First-principles data

SiO2 on fully strained Si0.5Ge0.5(001) (a_∥ = a_Si), Si dangling bond (backed by two Si and one Ge, a centre of the Pb family) near the interface, 0.9 Å into the Si0.5Ge0.5 from interface 1, total charge 0, reaction: Si-H → bare Si + H in a nearby bond
functional: HISS + transition-state theory with a kT/h prefactor
remark: one path at one site in one model; more than one step, with one saddle converged; the products have a lower arrangement; the same calculation in HSE06 missed its lab check
log10 of the reverse-reaction rate per second with zero-point vibrational energy correction, 125 °C: 4.8
log10 of the reverse-reaction rate per second with zero-point vibrational energy correction, 400 °C: 8.4

•Ga≡As3 defect near the Al2O3/In0.5Ga0.5As(110) interface, 0.8 Å into the In0.5Ga0.5As from interface 2, the lower (110) face of In0.5Ga0.5As against Al2O3, total charge 0, reaction: Ga-H → bare Ga + H in a nearby bond
functional: r2SCAN + transition-state theory with a kT/h prefactor
remark: one path at one site in one model; the bonds that change differ from those named; the products have a lower arrangement; not checked against measurements
log10 of the reverse-reaction rate per second with zero-point vibrational energy correction, 125 °C: 9.0
log10 of the reverse-reaction rate per second with zero-point vibrational energy correction, 400 °C: 10.8

Si dangling bond with two Si and one O back-bonds near the SiO2/Si(001) interface (model 3), 0.7 Å into the Si from interface 2, total charge 0, reaction: Si• + H2O → Si-OH + H
functional: r2SCAN + transition-state theory with a kT/h prefactor
remark: one path at one site in one model; the bonds that change differ from those named; the released atom ends up bonded, not free; only one step of a longer route, starting from an intermediate; not checked against measurements
log10 of the reverse-reaction rate per second with zero-point vibrational energy correction, 125 °C: 2.3
log10 of the reverse-reaction rate per second with zero-point vibrational energy correction, 400 °C: 6.9

Ge dangling bond with mixed back-bonding (two Si, one Ge) near SiO2-covered relaxed Si0.25Ge0.75(001), 0.9 Å into the Si0.25Ge0.75 from interface 1, total charge 0, reaction: Ge-H → H in one of that atom's back bonds
functional: HSE06 + transition-state theory with a kT/h prefactor
remark: one path at one site in one model; the products have a lower arrangement; this method missed its lab check
log10 of the reverse-reaction rate per second with zero-point vibrational energy correction, 125 °C: 9.8
log10 of the reverse-reaction rate per second with zero-point vibrational energy correction, 400 °C: 11.3